Simulation summary

substitutional Cl at the O site in low-density amorphous InGaZnO$_4$ (ρ = 4.75 g/cm³), O site, defect-free cell: d(O–Ga) = 1.88 Å, d(O–In) = 2.10, 2.22 Å, d(O–Zn) = 2.48 Å / r²SCAN (remark: a learned potential made the glass; not checked against measurements; one site in one model; may include the glass's own relaxation; in a larger cell the conduction band may take its electrons; includes a lasting rearrangement of the glass) / transition level (1−/1+) below E$_c$ -0.22 eV
interstitial O$_2$ in a-InGaZnO with In:Ga:Zn = 10:1:1, at a site beside a void where it rests at charge 0 as a triplet O2 molecule, with O bonded to In at 2.54 Å, and O bonded to Zn at 2.39 Å / DD-PBE0 (remark: a learned potential made the glass; not checked against measurements, and a related check on crystals missed; one site in one model) / transition level (2−/0) below E$_c$ 0.74 eV / acceptor level (1−/0) below E$_c$ 1.03 eV / double acceptor level (2−/1−) below E$_c$ 0.44 eV
interstitial O in amorphous In-Ga-Zn oxide (In:Ga:Zn = 3:1:1), at a site where it rests at charge 0 as a peroxide ion, with O bonded to Ga at 1.97 Å, In at 2.19 Å, and O bonded to Zn at 2.01 Å, In at 2.20 Å / HSE (remark: a learned potential made the glass; not checked against measurements, and a related check on crystals missed; a single hole may be bound too weakly; one site in one model; a lower form of another sort isn't counted) / acceptor level (1−/0) below E$_c$ -0.33 eV / double acceptor level (2−/1−) below E$_c$ 1.08 eV / acceptor level (1−/0) above E$_v$ 2.32 eV / double acceptor level (2−/1−) above E$_v$ 0.92 eV
N on O's site in amorphous Ga2O3, at an O site originally bonded to Ga at 1.86 Å, Ga at 1.94 Å, Ga at 2.05 Å, Ga at 2.08 Å / HSE06 (relaxed in HSE06) (remark: a learned potential made the glass; not checked against measurements, and a related check on crystals missed; the RPA puts such levels lower in energy; one site in one model) / transition level (1−/1+) below E$_c$ 1.40 eV